First-principles data

We ran r2SCAN+D3(BJ) on the neutral point defect Ru_i in rhombohedral K4 N6 O12 Ru1 [R-3] (relative to the pure elements, supercell of 46 atoms) and found that its formation energy is 2.2 eV.
When a neutral Ga vacancy in MgV2Ga4 [I4/mmm] (28-atom cell, from the pure elements) is calculated with optB88-vdW (remark: doubtful: it includes the strain energy of another functional's geometry), the formation energy is 0.9 eV.
When the neutral point defect V_S in trigonal titanium(III) sulfide (Ti2S3) [P-31c] (40-atom cell, Ti-rich growth conditions) is calculated with r2SCAN (remark: doubtful: it includes the strain energy of another functional's geometry), the formation energy is 1.0 eV.
When the neutral point defect Au_Ag (next to 4 Te) in tetragonal Ag5 Au1 Te8 [I-4] (relative to the pure elements, supercell of 28 atoms) is calculated with PBEsol, the formation energy is 0.2 eV.
When the neutral point defect V_Zr (next to 4 C and 2 N) in triclinic C4 N4 Nb5 Zr3 [P1] (relative to the pure elements, supercell of 32 atoms) is calculated with r2SCAN, the formation energy is 5.2 eV.
We ran SevenNet-0 (machine-learned potential) on the neutral point defect V_O (next to 1 Si and 3 Zn) in orthorhombic Mg1 O8 Si2 Zn3 [Imm2] (relative to the pure elements, supercell of 28 atoms) and found that its formation energy is 4.6 eV.
We ran PET-OMat-S (machine-learned potential) on the neutral point defect V_Ga in tetragonal Ba3 Ga2 [P4/mbm] (40-atom cell, Ba-rich growth conditions) and found that its formation energy is 0.2 eV.
When the neutral point defect Pt_i in hexagonal In2 Pt1 Y6 [P-62m] (relative to the pure elements, supercell of 27 atoms) is calculated with MACE-MPA-0 (machine-learned potential), the formation energy is -1.3 eV.
When a neutral Pt-on-Ag antisite in PtAgF6 [R-3] (32-atom cell, from the pure elements) is calculated with LDA, the formation energy is 1.2 eV.
When a neutral Cu-on-Hf antisite in HfCuAl2 [P4/mmm] (32-atom cell, from the pure elements) is calculated with r2SCAN, the formation energy is 2.1 eV.
We ran r2SCAN on the neutral point defect V_Ru in monoclinic Fe1 O6 Ru1 Sr2 [C2/m] (relative to the pure elements, supercell of 40 atoms) (remark: doubtful) and found that its formation energy is 5.1 eV.
When the neutral point defect V_La (14-fold site) in rhombohedral La3 Rh2 [R-3] (30-atom cell, Rh-rich growth conditions) is calculated with PBEsol, the formation energy is 0.1 eV.
When the neutral point defect H_i in tetragonal Al1 Y2 Zn1 [P4/mmm] (relative to the pure elements, supercell of 32 atoms) is calculated with r2SCAN+SOC (remark: doubtful: it includes the strain energy of another functional's geometry), the formation energy is -0.3 eV.
When the neutral point defect V_Pd (next to 2 Cu and 10 Pd) in cubic Cu1 Pd7 [Fm-3m] (32-atom cell, Pd-rich growth conditions) is calculated with LAK (remark: doubtful: it includes the strain energy of another functional's geometry), the formation energy is 0.5 eV.
When the neutral point defect V_Ca in tetragonal Ca4 Mg1 [I4/m] (25-atom cell, Ca-rich growth conditions) is calculated with r2SCAN+D3(BJ)-ATM, the formation energy is 1.2 eV.
When the neutral point defect V_In (site 1 of 2) in trigonal Al3 In2 N8 Sc3 [P3m1] (relative to the pure elements, supercell of 48 atoms) is calculated with r2SCAN, the formation energy is 6.1 eV.
When the neutral point defect V_Hf in monoclinic As6 Ca3 Hf2 Zr1 [C2/m] (relative to the pure elements, supercell of 36 atoms) is calculated with r2SCAN, the formation energy is 6.1 eV.
When the neutral point defect V_C (next to 6 Zr) in trigonal C1 Hf1 Te1 Zr1 [P-3m1] (relative to the pure elements, supercell of 32 atoms) is calculated with SevenNet-0 (machine-learned potential), the formation energy is 2.2 eV.
We ran HSE06 on the neutral point defect V_W (next to 9 Al and 3 Cu) in trigonal Ag1 Al8 Cu1 W2 [P312] (relative to the pure elements, supercell of 36 atoms) (remark: doubtful: it includes the strain energy of another functional's geometry) and found that its formation energy is 1.1 eV.
We ran optB88-vdW on the neutral point defect V_Zn (next to 3 Se and 1 Te) in orthorhombic Se2 Te1 Zn3 [C222] (relative to the pure elements, supercell of 24 atoms) (remark: doubtful: it includes the strain energy of another functional's geometry) and found that its formation energy is 2.6 eV.
When the neutral point defect V_Ga in monoclinic Ga1 In1 S1 Se1 [C2/m] (relative to the pure elements, supercell of 24 atoms) is calculated with rVV10, the formation energy is 2.8 eV.
When a neutral In-on-Y antisite (site 2 of 2) in YIn3 [C2/m] (36-atom cell, In-rich) is calculated with PBEsol, the formation energy is 0.5 eV.
We ran SevenNet-0 (machine-learned potential) on the neutral point defect V_As (next to 3 Al and 1 Ga) in monoclinic Al2 As3 Ga3 P2 [Cm] (relative to the pure elements, supercell of 30 atoms) and found that its formation energy is 3.2 eV.
We ran PBEsol on a neutral P vacancy (site 6 of 7) in In7AlP7As [Pm] (32-atom cell, from the pure elements) and found that its formation energy is 2.4 eV.
We ran optB88-vdW on the neutral point defect Li_i in rhombohedral Cd6 Hg1 Se7 [R3m] (relative to the pure elements, supercell of 42 atoms) (remark: doubtful: it includes the strain energy of another functional's geometry) and found that its formation energy is -0.8 eV.
When the neutral point defect Vac_Ti (site 2 of 4) in trigonal Si6 Ti9 V1 [P312] (relative to the pure elements, supercell of 32 atoms) is calculated with r2SCAN, the formation energy is 2.8 eV.
When the neutral point defect V_Hg (site 1 of 3) in orthorhombic Hg4 Se3 Te1 [Pmn2_1] (relative to the pure elements, supercell of 32 atoms) is calculated with PBEsol (remark: doubtful), the formation energy is 1.9 eV.
When the neutral point defect V_Pd in orthorhombic Mg5 Pd1 Zn2 [Fmmm] (relative to the pure elements, supercell of 32 atoms) is calculated with PBEsol, the formation energy is 2.0 eV.
When the neutral point defect N_i in triclinic Hf5 N5 Sc1 [P-1] (relative to the pure elements, supercell of 33 atoms) is calculated with optB88-vdW (remark: doubtful: it includes the strain energy of another functional's geometry), the formation energy is -4.2 eV.
When the neutral point defect V_Fe in hexagonal Fe3 Rh1 Zr2 [P6_3/mmc] (relative to the pure elements, supercell of 36 atoms) is calculated with r2SCAN (remark: doubtful), the formation energy is -1.2 eV.
When the neutral point defect H_i in cubic Ga1 Hf1 Mg1 Rh1 [F-43m] (relative to the pure elements, supercell of 32 atoms) is calculated with PET-OMAD-S (machine-learned potential), the formation energy is 0.0 eV.
We ran PBEsol on a neutral B interstitial in Hf6PtIn2 [P-62m] (27-atom cell, from the pure elements) and found that its formation energy is 0.3 eV.